Simulation summary

Within r2SCAN+rVV10, a gain peak (mostly the scissor of NH2 bonded to Ge) in the infrared difference spectrum (after less before, reacting groups only, field normal to the surface, 20 cm-1 line width) of the step NH3(g) → NH2* + H* (at the two atoms of one dimer (bare Ge and bare Ge)) on otherwise H-covered Si(001)-2×1 (2.4 nm² cell) (remark: the product may have lower forms) is found to have a harmonic vibrational frequency of 1549 cm⁻¹.
The C–C complex (C_Si–C_O) in alpha-quartz SiO2 (charge +1, C1 symmetry, local vibrational mode: the 2nd highest of 3, shared by the defect's C and C) was studied in RPBE at r2SCAN's lattice (remark: its lab check passed, but had no case like this), where its harmonic frequency equals 1427 cm⁻¹.